crystal  space group  theory  excess enthalpy over a mechanical mixture of C2/m NiCu5 and C2/m CoCu5 [meV/atom]  ν_H  polycrystalline longitudinal sound velocity [km/s]  polycrystalline transverse sound velocity [km/s]  Debye temperature from elastic constants [K]
CoNiCu10  C2/m  DFT (PBEsol)  0.353  0.333  5.332  2.667  398.9